Task: estimate the rev-vdW-DF2 result for Ru(acac)2(CO)2 adsorbed on Ru(0001) precovered with 5.0 H per nm² (1.59 nm² cell, acac: acetylacetonate) (remark: the search may have missed a lower arrangement of the layer).
Answer: max. Ru-C bond length (adsorbate) 2.10 Å